Within r2SCAN, HgZn(SeCN)4 (space group I-4) is found to have a n(N 2p) per atom summed over filled states of 3.8, a normalized first moment of the occupied N 2p projected density of states about the VBM of -4.26 eV, a n(Se 4p) per atom summed over filled states of 4.2 and a normalized first moment of the occupied Se 4p projected density of states about the VBM of -1.89 eV.

Sc2Co5SnSi2 (space group P4/mbm) was studied in r2SCAN, where its n(Sn 5p) per atom summed over filled states equals 3.0, its centre of gravity of the occupied Sn 5p states with respect to the Fermi energy equals -3.77 eV, its n(Si 3p) per atom summed over filled states equals 3.1 and its centre of gravity of the occupied Si 3p states with respect to the Fermi energy equals -4.31 eV.

Within r2SCAN, PbHgTeO6 (space group P-31c) is found to have a n(Te 5s) per atom summed over filled states of 0.7, a normalized first moment of the occupied Te 5s projected density of states about the VBM of -9.54 eV, a n(Te 5p) per atom summed over filled states of 1.2, a normalized first moment of the occupied Te 5p projected density of states about the VBM of -5.12 eV, a n(O 2p) per atom summed over filled states of 5.0 and a normalized first moment of the occupied O 2p projected density of states about the VBM of -2.40 eV.

Within r2SCAN, SrGaGe (space group P-6m2) is found to have a n(Ge 4p) per atom summed over filled states of 3.3 and a centre of gravity of the occupied Ge 4p states with respect to the Fermi energy of -3.22 eV.

Within r2SCAN, Cs2ReClF5 (space group I4mm) is found to have a n(F 2p) per atom summed over filled states of 5.6 and a normalized first moment of the occupied F 2p projected density of states about the VBM of -4.92 eV.

W5As4 (space group I4/m) was studied in r2SCAN, where its n(W 5d) per atom summed over filled states equals 5.1, its centre of gravity of the occupied W 5d states with respect to the Fermi energy equals -3.46 eV, its n(As 4s) per atom summed over filled states equals 1.6, its centre of gravity of the occupied As 4s states with respect to the Fermi energy equals -12.37 eV, its n(As 4p) per atom summed over filled states equals 3.4 and its centre of gravity of the occupied As 4p states with respect to the Fermi energy equals -4.87 eV.

Within r2SCAN, Sc6IrGa2 (space group Immm) is found to have a n(Ga 4p) per atom summed over filled states of 2.7 and a centre of gravity of the occupied Ga 4p states with respect to the Fermi energy of -2.13 eV.

LiZnGaF6 (space group P42nm) was studied in r2SCAN, where its n(Zn 3d) per atom summed over filled states equals 10, its normalized first moment of the occupied Zn 3d projected density of states about the VBM equals -2.43 eV, its n(Ga 4s) per atom summed over filled states equals 0.4, its normalized first moment of the occupied Ga 4s projected density of states about the VBM equals -5.70 eV, its n(Ga 4p) per atom summed over filled states equals 0.5 and its normalized first moment of the occupied Ga 4p projected density of states about the VBM equals -3.66 eV.